DFT results

WC predicts that AlGa2InSc4N8 (No. 8) has an average electron effective mass of 0.39 m0.
DFT-LDA gives cadmium replacing bismuth (site 2 of 2) in TiBi2MgS6 (No. 146) (site fraction 1/6) (remark: doubtful: it includes the strain energy of another functional's geometry) a substitution energy of 0.43 eV.
r2SCAN+rVV10 predicts that a neutral vacancy on the nitrogen sublattice in BN (No. 42) (24-atom supercell) has a net magnetic moment of the simulation cell (spin only) of 0.970 μB and a highest spin magnetic moment among all atomic sites of 0.103 μB.
DFT (PBE) gives Zn substituting for Co in Co3PtSi4 (R3) (1 in 12) (remark: doubtful: the average over energy may be far from the value at the Fermi level itself, and can even change the other way) an electronic DOS in a window of about ±0.4 eV centered on the Fermi energy of 0.386 states/eV per atom.
PBE+D3(BJ) predicts that BiAgAsCl (No. 160) has a V/N of 24.4 Å³/atom.
DFT (PBEsol) predicts that a (010) slab of Ag4SeTe (No. 7) (slab thickness = 8.7 Å) has an electron affinity χ of 4.32 eV.
DFT (r2SCAN) predicts that GaIn4BP3As3 (No. 8) has a mean interatomic distance between gallium and its 4 nearest neighbouring atoms of 2.387 Å and a mean interatomic distance between boron and its 4 nearest neighbouring atoms of 2.172 Å.
DFT (PBE) gives P substituting for Se (next to 1 Cd and 3 Mg) in MgCdSe2 (P3m1) (25% P) a calculated largest spacing between adjacent energy levels near the Fermi level of 0.927 eV and a calculated energy of the lowest unoccupied state relative to the highest occupied state of 0.000 eV.